DFT results

formula; symmetry; case; theory; remark; result; experiment
wolframite-type GaNbO4; -; -; HSE06+BSE; -; "binding energy of the lowest direct exciton 0.636 eV; energy of the lowest bright exciton 4.247 eV; refractive index at 589 nm with excitons 2.301"; -
ThO2; Fm-3m; at 12 GPa; HSE06+BSE; doubtful; "binding energy of the lowest direct exciton 0.491 eV; refractive index at 589 nm with excitons 2.197"; ThO2 (thorianite, Fm-3m) at ambient pressure: refractive index 2.2 (at 589 nm)